Calculations on one H2 molecule in borosilicate glass (BSG) with 4 B atoms per 15 Si atoms (Si₃₀B₈O₇₂ cell) (at one cell's lowest site, centred 2.98 Å from the nearest atom of the undisturbed glass, closest contact H to O 2.68 Å) with rev-vdW-DF2 on r²SCAN+rVV10 geometries (remark: not checked against measurements; the glass is a bond-switching model) yield an energy of solution from the gas phase (negative if energetically favourable) of -0.14 eV.

With r²SCAN on r²SCAN+rVV10 geometries, we obtain for one HCl molecule in amorphous sp²-BN (at one cell's lowest site, centred 2.97 Å from the nearest atom of the undisturbed glass, closest contact H to N 2.17 Å) (remark: not checked against measurements; the glass is a bond-switching model; for the intact gas, which may also react with the glass) an energy of solution from the gas phase (negative if energetically favourable) of -0.08 eV.

Calculations on the bound C–vacancy pair, with the vacancy on the Os site, in AlOs in Pm3̄m (C next to 2 Al and 3 Os, including the vacancy's formation, C taken from CH4 with release of H2, removed Os referred to the pure element) with DFT-r2SCAN (remark: not checked against measurements) yield a heat of solution without zero-point correction of 4.18 eV and a zero-point-corrected energy of solution ΔE_sol of 3.64 eV.

With DD-PBE0 on r²SCAN geometries, we obtain for an interstitial Ru atom in sp²-bonded a-BN (charge -1, Fermi level at mid-gap, mean over cells' lowest sites) (remark: not checked against measurements; the glass is a bond-switching model; the glass settled further in some cells) a solution energy relative to an isolated Ru atom of -2.57 eV.

Calculations on an excess Ru atom in non-crystalline HfO₂ (charge 0, mean over cells' lowest sites) with HSE06 on r²SCAN geometries (remark: not checked against measurements; a learned potential made the glass) yield a solution energy relative to an isolated Ru atom of -2.51 eV.

Calculations on one CH4 molecule in amorphous SiO2 of low density (at one cell's lowest site, centred 3.45 Å from the nearest atom of the undisturbed glass, closest contact H to O 2.93 Å) with r²SCAN on r²SCAN+rVV10 geometries (remark: not checked against measurements; the glass is a bond-switching model) yield an energy of solution from the gas phase (negative if energetically favourable) of -0.13 eV.

Calculations on an excess Co atom in non-crystalline Si₂N₂O (charge +1, Fermi level at mid-gap, mean over cells' lowest sites) with DFT-r2SCAN (remark: not checked against measurements; a learned potential made the glass; the guest binds to a flaw of the glass in some cells) yield a dissolution energy relative to bulk Co of 2.11 eV and a solution energy relative to an isolated Co atom of -2.52 eV.

Calculations on a single Cs atom inserted into an organosilicate glass network (SiCOH) with a 2:3 ratio of methyl groups to Si atoms (charge +1, Fermi level at mid-gap, mean over cells' lowest sites) with r²SCAN+rVV10 on r²SCAN geometries (remark: not checked against measurements; the glass is a bond-switching model) yield a dissolution energy relative to bulk Cs of -2.47 eV and a solution energy relative to an isolated Cs atom of -3.24 eV.

With PBE0-D3(BJ) on r²SCAN+rVV10 geometries, we obtain for one HF molecule in organosilicate glass (SiCOH) with one methyl group to three Si (modelled as Si30C10O55H30) (at one cell's lowest site, centred 2.65 Å from the nearest atom of the undisturbed glass, closest contact H to O 1.70 Å) (remark: not checked against measurements; the glass is a bond-switching model) an energy of solution from the gas phase (negative if energetically favourable) of -0.50 eV.

With r²SCAN+rVV10 on rescaled r²SCAN geometries, we obtain for the bound F–vacancy pair, with the vacancy on the Al site, in AlSc in Pm3̄m (F next to 1 Al and 4 Sc, including the vacancy's formation, F taken from F2 gas, removed Al referred to the pure element) (remark: not checked against measurements) a heat of solution without zero-point correction of -3.09 eV and a solution energy including r2SCAN zero-point energy of -3.07 eV.

With DFT-r2SCAN, we obtain for an extra La atom in organosilicate glass (SiCOH) with CH2 as a quarter of its bridges (charge 0, mean over cells' lowest sites) (remark: not checked against measurements; the glass is a bond-switching model) a dissolution energy relative to bulk La of 1.10 eV and a solution energy relative to an isolated La atom of -2.83 eV.

With RPBE on r²SCAN geometries, we obtain for an Ir-for-Sc substitution (IrSc) in ScAl₃ in Pm3̄m (remark: not checked against measurements) an Ir impurity formation energy, referenced to bulk Ir and bulk Sc of 1.13 eV.

With DFT-r2SCAN, we obtain for Zn at an interstitial site (Znᵢ) in Ti₅Si₃ in P6₃/mcm (remark: not checked against measurements) a dissolution energy of Zn, referenced to bulk Zn of 1.30 eV.

With PBEsol on r²SCAN geometries, we obtain for interstitial Li in TiN in Fm-3m (remark: not checked against measurements) a dissolution energy of Li, referenced to bulk Li of 4.10 eV.

Calculations on In dissolved interstitially in a-Si:H with 10% H (charge +1, Fermi level at mid-gap, mean over cells' lowest sites) with HSE06 on r²SCAN geometries (remark: not checked against measurements; a learned potential made the glass) yield a solution energy relative to an isolated In atom of -2.42 eV.

With PBE0-D3(BJ) on r²SCAN+rVV10 geometries, we obtain for one Cl2 molecule in hydrogenated amorphous silicon carbide (SiC:H) with 42% H (modelled as Si40C44H60) (at one cell's lowest site, centred 2.17 Å from the nearest atom of the undisturbed glass, closest contact Cl to H 1.90 Å) (remark: not checked against measurements; the glass is a bond-switching model; for the intact gas, which may also react with the glass) an energy of solution from the gas phase (negative if energetically favourable) of -0.17 eV.

With DFT-r2SCAN, we obtain for interstitial W in Ta2N in P-31m (remark: not checked against measurements; a lower, disordered structure isn't counted; it pushes an atom of N off its site) a dissolution energy of W, referenced to bulk W of 9.06 eV.

Calculations on Si on N's site in MoN in Pnma with RPBE on r²SCAN geometries (remark: not checked against measurements; the perfect host can distort, which makes this less sure) yield a Si impurity formation energy, referenced to bulk Si and N₂ of 3.39 eV.

Calculations on one N2 molecule in amorphous SiO₂ with one OH group per six Si atoms (Si₃₆O₇₅H₆ model) (at one cell's lowest site, centred 3.17 Å from the nearest atom of the undisturbed glass, closest contact N to O 3.05 Å) with r²SCAN on r²SCAN+rVV10 geometries (remark: not checked against measurements; the glass is a bond-switching model) yield an energy of solution from the gas phase (negative if energetically favourable) of -0.09 eV.

With r²SCAN+rVV10 on r²SCAN geometries, we obtain for a single Cu interstitial in amorphous SiOₓ, x = 1.75 (charge +1, Fermi level at mid-gap, mean over cells' lowest sites) (remark: not checked against measurements; the glass is a bond-switching model) a dissolution energy relative to bulk Cu of 2.63 eV and a solution energy relative to an isolated Cu atom of -1.50 eV.

With DFT-r2SCAN, we obtain for an excess Al atom in non-crystalline La₂Si₂O₇ (charge +2, Fermi level at mid-gap, mean over cells' lowest sites) (remark: not checked against measurements; a learned potential made the glass; charge or spin leaves the guest in some cells) a dissolution energy relative to bulk Al of -1.58 eV and a solution energy relative to an isolated Al atom of -5.17 eV.

Calculations on interstitial O in Mo in Im-3m (most stable site, O next to 6 Mo, O taken from O2 gas) with r²SCAN+rVV10 on rescaled r²SCAN geometries (remark: the same calculation in r2SCAN missed its lab check on heats of solution) yield a heat of solution without zero-point correction of -0.30 eV and a solution energy including r2SCAN zero-point energy of -0.29 eV.

With r²SCAN+rVV10 on rescaled r²SCAN geometries, we obtain for interstitial Br in CuAl2 in I4/mcm (most stable site, Br next to 4 Al and 4 Cu, host Al displaced off the lattice sites, Br taken from HBr with release of H2) (remark: not checked against measurements; the small cell strains the interstitial, raising its energy) a heat of solution without zero-point correction of 2.96 eV and a solution energy including r2SCAN zero-point energy of 2.96 eV.

Calculations on the bound S–vacancy pair, with the vacancy on the Ti site, in AlTi in P4/mmm (S next to 4 Ti and 8 Al, including the vacancy's formation, S taken from S2 gas, removed Ti referred to the pure element) with r²SCAN+rVV10 on rescaled r²SCAN geometries (remark: not checked against measurements; run without spin, though r2SCAN would give the crystal moments) yield a heat of solution without zero-point correction of -0.51 eV and a solution energy including r2SCAN zero-point energy of -0.50 eV.

With r²SCAN on r²SCAN+rVV10 geometries, we obtain for one H2O molecule in amorphous SiOₓ with x = 1.75 (modelled as Si40O70) (at one cell's lowest site, centred 2.5 Å from the nearest atom of the undisturbed glass, closest contact H to O 1.88 Å) (remark: not checked against measurements; the glass is a bond-switching model) an energy of solution from the gas phase (negative if energetically favourable) of -0.41 eV.

With r²SCAN+rVV10, we obtain for one NO molecule in organosilicate glass (SiCOH) with two methyl groups to three Si (modelled as Si27C18O45H54) (at one cell's lowest site, centred 3.09 Å from the nearest atom of the undisturbed glass, closest contact O to H 2.63 Å) (remark: not checked against measurements; the glass is a bond-switching model; the search can miss sites where the gas takes an electron or reacts) an energy of solution from the gas phase (negative if energetically favourable) of -0.34 eV and a zero-point vibrational energy (ZPVE) correction to the solution energy of 0.03 eV.

With DFT-r2SCAN, we obtain for an extra Al atom in amorphous Ni50Zr50 (relaxed from the largest voids, mean over sites) (remark: not checked against measurements; a learned potential made the glass) a dissolution energy relative to bulk Al of -0.66 eV and a transition-state solution energy for the easiest hop, relative to bulk aluminum of 0.36 eV.

With PBEsol on r²SCAN geometries, we obtain for an excess Ir atom in non-crystalline TaC (relaxed from the largest voids, mean over sites) (remark: not checked against measurements; a learned potential made the glass; the glass settled further at some sites) a dissolution energy relative to bulk Ir of -1.10 eV.

With PBEsol on rescaled r²SCAN geometries, we obtain for the bound S–vacancy pair, with the vacancy on the Al site, in AlCo in Pm3̄m (S next to 8 Co and 6 Al, including the vacancy's formation, S taken from H2S with release of H2, removed Al referred to the pure element) (remark: not checked against measurements; run without spin, though r2SCAN would give the crystal moments) a heat of solution without zero-point correction of 2.58 eV and a solution energy including r2SCAN zero-point energy of 2.48 eV.

Calculations on an excess Mg atom in non-crystalline Al₂O₃ (charge 0, mean over cells' lowest sites) with DD-PBE0 on r²SCAN geometries (remark: not checked against measurements; a learned potential made the glass; charge or spin leaves the guest in some cells) yield a solution energy relative to an isolated Mg atom of -0.91 eV.

Calculations on one HCl molecule in amorphous Si₃₆F₈O₆₈ representing fluorosilicate glass (SiOF) with 7 at.% F (at one cell's lowest site, centred 3.05 Å from the nearest atom of the undisturbed glass, closest contact H to O 2.02 Å) with r²SCAN+rVV10 (remark: not checked against measurements; the glass is a bond-switching model) yield an energy of solution from the gas phase (negative if energetically favourable) of -0.41 eV and a zero-point vibrational energy (ZPVE) correction to the solution energy of 0.05 eV.

Calculations on one Ar atom in Ta₂O₅ (amorphous) (at one cell's lowest site, centred 3.22 Å from the nearest atom of the undisturbed glass, closest contact Ar to O 3.23 Å) with r²SCAN on r²SCAN+rVV10 geometries (remark: not checked against measurements; a learned potential made the glass) yield an energy of solution from the gas phase (negative if energetically favourable) of -0.07 eV.